Task: estimate the DFT (PBE) result for VNbO4 (space group I-4m2) (-1% biaxial strain in the (001) plane).
Answer: density of states within about 0.2 eV of the Fermi level 0.464 states/eV per atom, spin polarisation near the Fermi level 87.79 % and largest spin moment on one atom 1.643 μB

Q: What does EAM (force field) give for PdCo2Fe (space group #123)?
A: The bulk modulus is 166 GPa.

Q: What does DFT (PBEsol) give for Zn5Cd2MgO8 (space group #156)?
A: The volume is 12.8 Å³ per atom.

Q: What does MACE-MPA-0 (machine-learned potential) give for HfCu (space group P-6m2)?
A: The energy of formation is 0.16 eV per atom.

Task: estimate the DFT (PBEsol) result for NbTaC2 (space group #174) (biaxial ε∥ = -1.6%, (0001) plane).
Answer: strain normal to the (0001) plane 1.262 %

Q: What does DFT (PBE) give for AlGa2InO6 (space group #146) (biaxial ε∥ = +1%, (0001) plane)?
A: The volume is 10.6 Å³ per atom.

Q: What does HSE06@PBE give for ZnCd2MgS4 (space group #6) ((001) in-plane biaxial strain of +2.4%, no out-of-plane cell relaxation)?
A: The calculated smallest direct gap is 2.545 eV.

In the lab, Ru2Si3 (P-4c2) shows a band gap of 0.44 eV (high-temperature, thermal gap).
Q: What does DFT (PBE) give for tetragonal Ru2Si3?
A: The calculated band gap is 0.37 eV.

Q: What does MACE-MPA-0 (machine-learned potential) give for Hf2PbSrO6 (space group #25) (remark: without LO-TO splitting)?
A: The top optical phonon is 752 cm⁻¹.

Task: estimate the rev-vdW-DF2 result for MoVSe3Te (space group #156).
Answer: density of states within about 0.2 eV of the Fermi level 0.333 states/eV per atom, spin polarisation near the Fermi level -45.16 % and largest spin moment on one atom 0.844 μB

Task: estimate the DFT (PBEsol) result for NaLi5P2 (space group P3m1) (+1% biaxial strain in the (0001) plane) (remark: without LO-TO splitting).
Answer: top optical phonon 455 cm⁻¹

Q: What does r2SCAN meta-GGA give for α-PbCsI3 (space group #221)?
A: The calculated smallest direct gap is 1.730 eV.